{"compound": "cubic SnPbEu6O2", "space_group": "Fm-3m", "method": "r²SCAN", "shear modulus [GPa]": 39.7, "modulus of elasticity in tension [GPa]": 96}
{"compound": "hexagonal gallium monoxide", "space_group": "P63/mmc", "method": "r2SCAN+rVV10", "shear modulus [GPa]": 51, "modulus of elasticity in tension [GPa]": 129}
{"compound": "orthorhombic SnRhCsO4", "space_group": "Pmmn", "method": "r2SCAN+rVV10", "shear modulus [GPa]": 32.6, "modulus of elasticity in tension [GPa]": 86.1}
{"compound": "cubic MnZnCs2F6", "space_group": "Fm-3m", "method": "r²SCAN", "shear modulus [GPa]": 36, "modulus of elasticity in tension [GPa]": 92}